DFT results

* underdense amorphous InGaZnO4 of density 4.75 g/cm³, O atom (bonded to 3 Ga; 2.95 Å from the defect) at an O vacancy holding one H (charge -1; as H on metal; the missing O was bonded to 1 Ga and 2 Zn; nearest metals Ga at 1.8 Å, Zn at 2.3 Å, Zn at 2.7 Å, In at 3.1 Å and Ga at 3.8 Å): r²SCAN (remark: not checked against measurements; a learned potential made the glass; metals trap two of the electrons, and in HSE06 such forms are almost never as stable as charge +1; without the cell's charged background, about 0.2 eV higher per unit of positive charge; with the core hole its sign may differ) initial-state O 1s core-level binding energy shift relative to the O average in the defect-free film 0.42 eV, O 1s binding energy shift in the initial-state approximation, relative to the same atom without the defect 0.08 eV